Computed values

HSEsol run on K4Si23 (Pm-3n) finished: Debye temperature = 596 K [observed: Debye temperature 577 K (type-I clathrate)]